When rhombohedral SbI3 (R-3) (biaxially strained by -0.5% in the (0001) plane) is calculated with PET-OMat-S+D3(BJ) (machine-learned potential), the strain energy per atom is 0.179 meV atom⁻¹ and the average in-plane stress (tensile positive) is -0.154 GPa. When monoclinic Ti3VSi3Ge (Pm) is calculated with PET-OMat-S (machine-learned potential), the ΔH_f is -0.61 eV/atom. When tetragonal TaInCa2O6 (P4/mmm) is calculated with r2SCAN+rVV10 (remark: doubtful), the electron effective mass m* is 0.46 m_e. When TiTaGe2 (Pmm2) (+3.6% biaxial strain in the (001) plane) is calculated with DFT (r2SCAN), the electronic DOS in a window of about ±0.2 eV centered on the Fermi energy is 0.465 states/eV per atom and the mean Fermi velocity ⟨v_F⟩ is 6.123 10⁵ m/s.